DFT results

the gas-phase dissociative ionization e⁻ + InMe2(vinyl) → InMe(vinyl)⁺ + CH3 + 2 e⁻ by PBE0-D3(BJ)//ωB97X-D3(BJ) (remark: not checked against measurements) => reaction threshold energy from thermochemistry at 0 K 8.50 eV
gas-phase ion-pair formation e⁻ + CuCl(py) → Cu(py)⁺ + Cl⁻ + e⁻, py: pyridine by B2GP-PLYP-D3(BJ)//ωB97X-D3(BJ) (remark: not checked against measurements) => reaction threshold energy from thermochemistry at 0 K 6.93 eV
dissociative attachment of a free electron to TaOF$_3$ (gas phase, products TaF$_3$⁻ and O) by PBE0-D3(BJ)//ωB97X-D3(BJ) (remark: not checked against measurements) => reaction threshold energy from thermochemistry at 0 K 7.16 eV
the gas-phase dissociative ionization e⁻ + NiBr(NH2) → Ni(NH2) + Br⁺ + 2 e⁻ by ωB97M-V//ωB97X-D3(BJ) (remark: not checked against measurements) => reaction threshold energy from thermochemistry at 0 K 15.26 eV
electron-induced loss of a singly charged chlorine cation from gas-phase FeCl$_2$(CO)$_4$ leaving neutral FeCl(CO)$_4$ and 2 free electrons by B2GP-PLYP-D3(BJ)//ωB97X-D3(BJ) (remark: not checked against measurements; the double hybrid and the other functionals disagree) => reaction threshold energy from thermochemistry at 0 K 14.57 eV
dissociative attachment of a free electron to ZrClI (gas phase, products ZrI⁻ and Cl) by r2SCAN-D4//ωB97X-D3(BJ) (remark: not checked against measurements) => reaction threshold energy from thermochemistry at 0 K 4.25 eV
gas-phase dissociative electron attachment e⁻ + c-C3F6 → C3F5⁻ (SMILES F[C]1C(F)(F)C1(F)F) + F, parent molecule: hexafluorocyclopropane by CCSD(T)//ωB97X-D3(BJ) (remark: not checked against measurements) => reaction threshold energy from thermochemistry at 0 K 2.25 eV
gas-phase dissociative electron attachment e⁻ + AlMe2(iBu) → AlMe(iBu)⁻ + CH3 by r2SCAN-D4//ωB97X-D3(BJ) (remark: not checked against measurements) => reaction threshold energy from thermochemistry at 0 K 2.42 eV
gas-phase dissociative electron attachment e⁻ + Te(NMe2)(OH) → Te(OH)⁻ + NMe2 by ωB97M-V//ωB97X-D3(BJ) (remark: not checked against measurements) => reaction threshold energy from thermochemistry at 0 K 0.16 eV
gas-phase dissociative ionization e⁻ + AlMe2(NSi2H6) → AlMe2⁺ + NSi2H6 + 2 e⁻ by ωB97M-V//ωB97X-D3(BJ) (remark: not checked against measurements) => reaction threshold energy from thermochemistry at 0 K 11.03 eV
the gas-phase ion-pair formation e⁻ + CF2BrI → CFBrI⁺ + F⁻ + e⁻ by CCSD(T)//ωB97X-D3(BJ) (remark: not checked against measurements) => reaction threshold energy from thermochemistry at 0 K 9.23 eV
the gas-phase dissociative electron attachment e⁻ + WCp(CO)(NO) → WCp(CO)⁻ + NO by B2GP-PLYP-D3(BJ)//ωB97X-D3(BJ) (remark: not checked against measurements; a ground state's spin is unsure) => reaction threshold energy from thermochemistry at 0 K 3.26 eV
the gas-phase dissociative ionization e⁻ + SnMe2Br → SnMeBr + CH3⁺ + 2 e⁻ by B2GP-PLYP-D3(BJ)//ωB97X-D3(BJ) (remark: not checked against measurements) => reaction threshold energy from thermochemistry at 0 K 11.06 eV
YCl$_2$⁺ + H + 2e⁻ channel in electron ionization of gaseous YHCl$_2$ by ωB97M-V//ωB97X-D3(BJ) (remark: not checked against measurements) => reaction threshold energy from thermochemistry at 0 K 9.64 eV
gas-phase ion-pair formation e⁻ + HfMeCl3 → HfMeCl2⁺ + Cl⁻ + e⁻ by r2SCAN-D4//ωB97X-D3(BJ) (remark: not checked against measurements) => reaction threshold energy from thermochemistry at 0 K 9.10 eV
gas-phase ion-pair formation e⁻ + AgCl(CNMe) → AgCl⁻ + CNMe⁺ + e⁻, CNMe: methyl isocyanide by ωB97M-V//ωB97X-D3(BJ) (remark: not checked against measurements) => reaction threshold energy from thermochemistry at 0 K 11.55 eV
SeI⁺ + H + 2e⁻ channel in electron ionization of gaseous SeHI by ωB97M-V//ωB97X-D3(BJ) (remark: not checked against measurements) => reaction threshold energy from thermochemistry at 0 K 11.77 eV
Te(NCO)⁺ + Cl + 2e⁻ channel in electron ionization of gaseous TeCl(NCO) by PBE0-D3(BJ)//ωB97X-D3(BJ) (remark: not checked against measurements) => reaction threshold energy from thermochemistry at 0 K 11.24 eV
gas-phase dissociative ionization e⁻ + 1-C4F8 → CF2CFCF2CF2⁺ + F + 2 e⁻, parent molecule: octafluoro-1-butene by B2GP-PLYP-D3(BJ)//ωB97X-D3(BJ) (remark: this method's mean absolute error is over its lab check's limit) => reaction threshold energy from thermochemistry at 0 K 13.93 eV
the gas-phase dissociative electron attachment e⁻ + SbH2(NHMe) → SbH2 + NHMe⁻ by CCSD(T)//ωB97X-D3(BJ) (remark: not checked against measurements) => reaction threshold energy from thermochemistry at 0 K 1.89 eV
gas-phase dissociative ionization e⁻ + BMe2Cl → BMe2⁺ + Cl + 2 e⁻ by B2GP-PLYP-D3(BJ)//ωB97X-D3(BJ) (remark: not checked against measurements) => reaction threshold energy from thermochemistry at 0 K 11.28 eV
gas-phase dissociative electron attachment e⁻ + SiMe3(NiPr2) → SiMe3⁻ + NiPr2 by B2GP-PLYP-D3(BJ)//ωB97X-D3(BJ) (remark: not checked against measurements) => reaction threshold energy from thermochemistry at 0 K 3.15 eV
reaction BH$_3$(CO)(g) + e⁻ → BH$_3$(g) + CO⁺(g) + 2e⁻ by r2SCAN-D4//ωB97X-D3(BJ) (remark: not checked against measurements) => reaction threshold energy from thermochemistry at 0 K 15.32 eV
ion-pair production in the gas phase (e + RuHF → RuH⁺ + F⁻ + e) by B2GP-PLYP-D3(BJ)//ωB97X-D3(BJ) (remark: not checked against measurements; a ground state's spin is unsure) => reaction threshold energy from thermochemistry at 0 K 9.21 eV
electron-induced loss of a singly charged oxygen cation from gas-phase AsOCl leaving neutral AsCl and 2 free electrons by CCSD(T)//ωB97X-D3(BJ) (remark: not checked against measurements) => reaction threshold energy from thermochemistry at 0 K 18.74 eV
gas-phase dissociative electron attachment e⁻ + RuCp(SiH3)(CO) → Ru(SiH3)(CO) + Cp⁻ by ωB97M-V//ωB97X-D3(BJ) (remark: not checked against measurements) => reaction threshold energy from thermochemistry at 0 K 2.52 eV
the gas-phase ion-pair formation e⁻ + GaH3(SMe2) → GaH2(SMe2)⁺ + H⁻ + e⁻ by PBE0-D3(BJ)//ωB97X-D3(BJ) (remark: not checked against measurements) => reaction threshold energy from thermochemistry at 0 K 8.31 eV
e + Ir(PF$_3$)$_3$ → PF$_3$ + Ir(PF$_3$)$_2$+ + 2e (dissociative ionization, gas phase) by B2GP-PLYP-D3(BJ)//ωB97X-D3(BJ) (remark: not checked against measurements) => reaction threshold energy from thermochemistry at 0 K 9.54 eV
gas-phase dissociative electron attachment e⁻ + TiCpBr → TiCp⁻ + Br by r2SCAN-D4//ωB97X-D3(BJ) (remark: not checked against measurements; a ground state's spin is unsure; an electronic state is unsure) => reaction threshold energy from thermochemistry at 0 K 4.54 eV
dissociative electron attachment to gas-phase PtOCl yielding Cl⁻ and PtO by r2SCAN-D4//ωB97X-D3(BJ) (remark: not checked against measurements; a ground state's spin is unsure) => reaction threshold energy from thermochemistry at 0 K -0.05 eV
gas-phase dissociative ionization e⁻ + GaMe(SiMe3) → Ga(SiMe3)⁺ + CH3 + 2 e⁻ by PBE0-D3(BJ)//ωB97X-D3(BJ) (remark: not checked against measurements) => reaction threshold energy from thermochemistry at 0 K 8.22 eV
gas-phase dissociative ionization e⁻ + AgCl(PMe3) → Ag(PMe3) + Cl⁺ + 2 e⁻ by PBE0-D3(BJ)//ωB97X-D3(BJ) (remark: not checked against measurements) => reaction threshold energy from thermochemistry at 0 K 17.47 eV